Computed values

pristine Mo(110), surface Mo atom (bonded to 10 Mo, and to Zn of the adsorbate; level with the adsorbate-free surface's top heavy atom; one of 3 alike) beside the adsorbed product of the step ZnEt2 → ZnEt* + Et*, surface coverage 0.89 nm⁻² | PBEsol ΔSCF on r2SCAN+rVV10 geometries (remark: its lab check passed, but had no case like this; the product may have lower forms) | Fermi-referenced Mo 3d5/2 XPS binding energy calibrated to a single measured peak: 227.62 eV | binding energy offset of the molybdenum 3d5/2 photoemission peak from the substrate's own peak: -0.27 eV